PBEsol predicts that the point defect Ag_Cu (site 3 of 3) in Cu2C3S3 (P-1, No. 2) (on 1 of 8 sublattice sites) has a substitution energy of 0.29 eV.
r2SCAN+SOC predicts that the point defect Zr_Hf (14-fold site) in Ti2Ni-type Hf2Pt (on 1 of 16 sublattice sites) (remark: doubtful: it includes the strain energy of another functional's geometry) has a substitution energy of 0.07 eV.